Simulation summary

Task: estimate the r2SCAN result for cubic Gd3O12Sc5 [Ia-3d, cubic] (at 300 K).
Answer: lattice thermal conductivity 2.5 W/mK, lattice thermal conductivity at a crystallite size of 100 nm 1.9 W/mK and lattice component of thermal diffusivity 1.0 mm²/s